Simulation summary

At the r2SCAN+rVV10 level, an initially bare amorphous Al2O3 slab with 9.9 O/nm² removed and 2 F added in place of each (1.11 nm² surface cell) (remark: a rebuilt layer, which a real surface needn't reach; from a provisional projection; one patch of a glass that a learned potential made; the slab may be too thin) shows an ICOHP(F-Al), mean for added F bonded to 2 Al of -5.20 eV and an average covalent bond order ICOBI between F and Al for newly added F bonded to 2 Al of 0.38.

At the r2SCAN+rVV10 level, AlN(10-10), with one F on each top Al and one H on each top N, after replacing 3.2 N per nm² by 3 F each (0.93 nm² surface cell) (remark: a rebuilt layer, which a real surface needn't reach; from a provisional projection) shows an ICOHP(F-Al), mean for added F bonded to 2 Al of -5.06 eV and an average covalent bond order ICOBI between F and Al for newly added F bonded to 2 Al of 0.38.

According to r2SCAN+rVV10, Al(111) + 10.9 F/nm² (adsorbed on the bare surface) (0.83 nm² surface cell) (remark: a rebuilt layer, which a real surface needn't reach; from a provisional projection) has a bond-averaged F–Al ICOHP for added F with 2-fold Al coordination and at least one bonded Al more than 0.6 Å above it of -4.70 eV and a mean fluorine–aluminum bond order from ICOBI for added fluorine that is 2-fold coordinated by aluminum and sits over 0.6 Å below at least one of those atoms of 0.36.